Simulation summary

Task: estimate the PBEsol+DMFT result for the (101) surface of IrCoGe4 (P4/mmm) (6.6 Å film).
Answer: calculated energy gap 0.00 eV